First-principles data

r²SCAN+D4+SOC gives a neutral vacant sulfur site (site 3 of 8) in monoclinic Zn7HgS8 in Cm (32-atom supercell, elemental reference states) (remark: doubtful: it includes the strain energy of another functional's geometry) an energy of formation of 4.3 eV.